Q: What does MACE-MPA-0 (machine-learned potential) give for Cu4HgHf (F-43m, #216)?
A: The formation energy is -0.10 eV/atom.

Task: estimate the hybrid DFT (HSE06) result for CsInBr3 (Fm-3m) (remark: doubtful: it includes the strain energy of another functional's geometry).
Answer: formation energy -1.38 eV/atom

Task: estimate the RPA@r2SCAN result for ReWTa2P4 (P-6m2, #187).
Answer: formation energy -0.61 eV/atom

Q: What does PET-OMat-S (machine-learned potential) give for KRb4H5 (R-3m, #166)?
A: The formation energy is -0.18 eV/atom.

Task: estimate the DFT (r2SCAN) result for InMgSrLa (F-43m, #216).
Answer: formation energy -0.36 eV/atom

Q: What does hybrid DFT (HSE06) give for CaSrCs2Br6 (Fm-3m, #225)?
A: The formation energy is -2.21 eV/atom.

Task: estimate the optB86b-vdW result for AlInAg2Se4 (I-4, #82) (remark: doubtful: it includes the strain energy of another functional's geometry).
Answer: formation energy -0.47 eV/atom

Q: What does MACE-MPA-0 (machine-learned potential) give for GaCdIr2 (P4/mmm, #123) (remark: doubtful: it relaxed to a cell whose proportions differ from the given one's by over 8%)?
A: The formation energy is -0.14 eV/atom.

Q: What does r2SCAN+D3(BJ) give for Pd2CaSrO6 (Amm2, #38)?
A: The formation energy is -1.68 eV/atom.

Task: estimate the MS2 result for TiNbSnC (P-6m2).
Answer: formation energy -0.67 eV/atom

Q: What does RPA@r2SCAN give for Ir3YB2 (P6/mmm, #191)?
A: The formation energy is -0.70 eV/atom.

Q: What does DFT (LDA) give for LiAlSi2O6 (C222) (remark: doubtful: it includes the strain energy of another functional's geometry)?
A: The formation energy is -3.04 eV/atom.
When LiAlSi2O6 (α-spodumene, C2/c) is measured, the formation enthalpy is -729.4 kcal/mol.

Task: estimate the DFT (r2SCAN) result for Ni6ZrP4 (P-6m2, #187).
Answer: formation energy -0.67 eV/atom

Q: What does DFT (LDA) give for NiCu4Al5 (P4/mmm) (remark: doubtful: it includes the strain energy of another functional's geometry)?
A: The formation energy is -0.30 eV/atom.

Q: What does SCAN give for Heusler TaRu2Al (Fm-3m)?
A: The formation energy is -0.92 eV/atom.

Q: What does vdW-DF3-opt1 give for Ag3PdSc4 (P4/mmm, #123)?
A: The formation energy is -0.48 eV/atom.